First-principles data

Formula	Symmetry	Case	Functional	Remark	Result
reaction Ti(Cp)* → Ti(cyclo[CCHCHCHCH])* + H* on Si/Ti-terminated Ti5Si3(0001)	-	-	harmonic transition-state theory on RPBE//rev-vdW-DF2	the program warned about an electronic state	log10 kb (s⁻¹ per site, unit coverages) at 300 °C 2.4
AlN (aluminum nitride)	P6_3mc, no. 186	hydrogen on the nitrogen sublattice at a threading screw dislocation with b = [0001], [0001] Burgers vector, [0001] line, energetically preferred core among those found, defect–defect distance along the line 10.0 Å	HSE06 on r²SCAN geometries	not checked against measurements	(0/-1) transition level above the bulk valence band maximum for the defect in bulk material 4.75 eV; (-1/-2) transition level above the bulk valence band maximum for the defect in bulk material 5.24 eV